Computed values

Calculations on LaPt3P (lanthanum platinum phosphide) (I4mm) with DFT-r2SCAN yield a Drude plasma frequency of 3.71 eV, an rms band velocity at the Fermi level of 4.63 ×10⁵ m/s, a ρλ of 17.4 ×10⁻¹⁶ Ω m², an ωp,min of 3.62 eV, a maximum plasma frequency of 3.88 eV and a product of bulk resistivity and mean free path (ρ0λ) along the optimal axis of 16.9 ×10⁻¹⁶ Ω m². Calculations on intermetallic V3Cr2Ru (P4/mmm) with DFT-r2SCAN yield a Drude plasma frequency of 4.76 eV, an rms band velocity at the Fermi level of 5.12 ×10⁵ m/s, a ρλ of 12.7 ×10⁻¹⁶ Ω m², an ωp,min of 4.26 eV, a maximum plasma frequency of 5.00 eV and a product of bulk resistivity and mean free path (ρ0λ) along the optimal axis of 11.7 ×10⁻¹⁶ Ω m². Calculations on MgZnRhO4 (magnesium zinc rhodium oxide) (Imma) with DFT-r2SCAN yield a Drude plasma frequency of 0.34 eV, an rms band velocity at the Fermi level of 0.73 ×10⁵ m/s, a ρλ of 349 ×10⁻¹⁶ Ω m², an ωp,min of 0.28 eV, a maximum plasma frequency of 0.41 eV and a product of bulk resistivity and mean free path (ρ0λ) along the optimal axis of 245 ×10⁻¹⁶ Ω m². Calculations on intermetallic Ag2InSn (P4/mmm) with DFT-r2SCAN yield a Drude plasma frequency of 8.44 eV, an rms band velocity at the Fermi level of 13.4 ×10⁵ m/s, a ρλ of 9.53 ×10⁻¹⁶ Ω m², an ωp,min of 7.89 eV, a maximum plasma frequency of 8.70 eV and a product of bulk resistivity and mean free path (ρ0λ) along the optimal axis of 8.94 ×10⁻¹⁶ Ω m².